## F-modified Cl-Si(111) (originally one Cl on each top Si, 7.8 F/nm² in place of Cl), recoil ejection of SiF from the surface, recoil: 7.584 eV to whole SiF, direction: outward normal, Si-Si bonds to surface: 3, depth of group's Si below highest atom: 1.61 Å, cell: 1.15 nm², temperature: 0 K, one trajectory
r²SCAN molecular dynamics results
SiF restoring force (t = 118.43 fs): 0.28 eV/Å

## Si0.5Ge0.5(100)-(2×1), with one H on each dimer atom, then modified (H replaced by F: 3.3 per nm²), recoil ejection of SiF from the surface, recoil: 7.502 eV to whole SiF, direction: outward normal, Si-Ge bonds to surface: 3, depth of group's Si below highest atom: 1.52 Å, cell: 1.22 nm², temperature: 0 K, one trajectory
r²SCAN molecular dynamics results
SiF restoring force (t = 107.8 fs): 0.58 eV/Å
SiF restoring force (t = 134.8 fs): 0.44 eV/Å
SiF restoring force (t = 166.3 fs): 0.31 eV/Å

## β-Si3N4(0001) with 6.0 F and 6.0 NH per nm², recoil ejection of SiF from the surface, recoil: 21.86 eV to whole SiF, direction: outward normal, Si-N bonds to surface: 3, depth of group's Si below highest atom: 1.28 Å, cell: 1.50 nm², temperature: 0 K, one trajectory
r²SCAN molecular dynamics results
SiF restoring force (t = 76.17 fs): 3.35 eV/Å
SiF restoring force (t = 119.61 fs): 1.25 eV/Å